Simulation summary

Crystal, System, Method, Remark, "Solute binding energy relative to a substitutional site in bulk NiSi, negative if bound [eV]"
B_Si at the (101) twin boundary of MnP-type NiSi, "solute on the Si site 2.6 Å away from the interface plane, boundary area of 1.01 nm² per solute atom", r2SCAN meta-GGA, not checked against measurements, -0.03